Compound, Symmetry, Functional, Mixing enthalpy with respect to R-3m Bi2Te3 and R-3m Sb2Te3 [meV atom⁻¹]
BiSbTe3, "P2/m, monoclinic", PET-OMat-S+D3(BJ) (machine-learned potential), 1.011